Pd4BaGe4 (001) (#87), slab thickness = 4.8 Å
functional: PBEsol
electronic density of states near the Fermi level (within about 0.2 eV): 0.225 states/eV per atom

PdMgSrBa (11-20) (#160), slab thickness = 9.1 Å
functional: TASK
electronic density of states near the Fermi level (within about 0.2 eV): 0.574 states/eV per atom

Al5NiRh2Ru2, thin (110)-oriented layer, ca. 8 Å thick
functional: PBEsol
electronic density of states near the Fermi level (within about 0.2 eV): 0.535 states/eV per atom

Sr2Pt2Al3 (C2/m), (001) surface, 6.5 Å film
functional: LDA
remark: doubtful
electronic density of states near the Fermi level (within about 0.2 eV): 0.844 states/eV per atom

beta-ditantalum nitride (11-20), slab thickness = 5.3 Å
functional: PBEsol
electronic density of states near the Fermi level (within about 0.2 eV): 0.863 states/eV per atom

InFeHf2 (#123)
functional: LDA
electronic density of states near the Fermi level (within about 0.2 eV): 1.021 states/eV per atom

ZnCuHf (11-20) (#187), slab thickness = 12.8 Å
functional: r2SCAN
electronic density of states near the Fermi level (within about 0.2 eV): 0.795 states/eV per atom

In2Au (311) (#225), slab thickness = 7.9 Å
functional: HSE06
electronic density of states near the Fermi level (within about 0.2 eV): 0.396 states/eV per atom